Computed values

Compound, Symmetry, Case, Theory, Result
rhombohedral LuAuSSe, "R-3m, #166", in the unit cell of LuAgSSe, DFT (PBEsol), lowest optical phonon frequency at Γ (imaginary shown as negative) -73.69 1/cm
La2Cu2GeSn, P-6m2, -, vdW-DF3-opt2, ΔE_f -0.6 eV atom⁻¹
tetragonal Hf₂Nb₂CN₃, "P4mm, #99", -, r2SCAN+rVV10, electronic DOS in a window of about ±0.2 eV centered on the Fermi energy 0.324 states/eV per atom
trigonal Co₂AlSi₂, "P-3m1, #164", -, r2SCAN meta-GGA, a 3.893 Å; cell length c 4.583 Å; density 5.548 g/cm3; mean nearest-neighbour distance 2.270 Å; distance from aluminum to the closest atom in its first coordination shell 2.367 Å; distance from aluminum to the furthest atom in its first coordination sphere 2.367 Å